First-principles data

bare (111) surface of cubic bixbyite In<sub>2</sub>O<sub>3</sub>, surface In atom (bonded to 5 O, and to N of the adsorbate; 1.2 Å below the adsorbate-free surface's top heavy atom) beside intact adsorbed SiMe3(NMe2), surface concentration Γ = 0.56 nm⁻² by r2SCAN ΔSCF on r2SCAN+rVV10 geometries (remark: its lab check passed, but had no case like this) → core-level In 3d5/2 binding-energy shift (relative to the substrate's own line) 0.14 eV, initial-state part of the In 3d5/2 shift (relative to the substrate's own line) 0.13 eV, final-state (screening) part of the In 3d5/2 shift (relative to the substrate's own line) 0.01 eV